First-principles data

We ran DFT-r2SCAN on the (100) face of Ti2Ni (No. 227) (a half-occupied layer of Ti termination above 2 Ni) and found that its work function Φ is 3.69 eV.
When the (0001) face of YRh5 (No. 191) (YRh2 termination above 3 Rh) is calculated with DFT-r2SCAN, the work function Φ is 4.21 eV.
When the (010) face of SrAuAl2 (No. 63) (Sr termination above 2 Al) is calculated with DFT-r2SCAN, the work function Φ is 2.28 eV.
We ran DFT-r2SCAN on the (110) surface of U4Tc7Ge6 (Im-3m) (ending in half a plane of Tc over 2 Ge) and found that its work function Φ is 4.30 eV.